Calculated properties

Calculations on the reaction Ru(cyclo[CCHCHCHCHCH])(chd)* → Ru(chd)* + cyclo[CCHCHCHCHCH]* on Ru(0001) precovered with 7.5 CO per nm² (1.59 nm² cell, chd: 1,3-cyclohexadiene) with RPBE//rev-vdW-DF2 yield a reaction barrier measured from the adsorbed reactant of 0.91 eV and an Ea,rev (from separately adsorbed products) of 0.64 eV.
With rev-vdW-DF2, we obtain for conversion of the ring species cyclo[CCCH2CH2CH(O)CHCH2CH2]* to cyclo[CCCH2CH2CCH(O)CH2CH2]* with release of H* onto Ir(211) (remark: this method missed its lab check) a reaction barrier measured from the adsorbed reactant of 0.85 eV.
Calculations on the reaction Zn(C2H5)(acac)* → Zn(acac)* + C2H5* on Mo(110) (acac: acetylacetonate) with r2SCAN+rVV10//rev-vdW-DF2 (remark: the same calculation in rev-vdW-DF2 missed its lab check; a reactant or product has no intact minimum) yield a reaction barrier measured from the adsorbed reactant of 0.39 eV and an apparent activation barrier, referenced to the gas-phase reactant of -3.57 eV.
With RPBE//rev-vdW-DF2, we obtain for H atom transfer from adsorbed CH3NH to the Si-terminated (112) surface of tetragonal MoSi2, leaving CH2NH* a reaction barrier measured from the adsorbed reactant of 1.38 eV.
Calculations on the reaction Rh(EtCp)(CO)2* → Rh(EtCp)(CO)* + CO* on Rh(111) with RPBE//rev-vdW-DF2 (remark: it probably has a faster way to split) yield a reaction barrier measured from the adsorbed reactant of 0.10 eV and an apparent activation barrier, referenced to the gas-phase reactant of -1.25 eV.
With optB88-vdW//rev-vdW-DF2, we obtain for the reaction SiCl3N(CH3)2* → SiCl2N(CH3)2* + Cl* on Si-terminated PtSi(011) (axes b < a < c) (remark: the same calculation in rev-vdW-DF2 missed its lab check) a reaction barrier measured from the adsorbed reactant of 0.64 eV and an apparent activation barrier, referenced to the gas-phase reactant of -0.36 eV.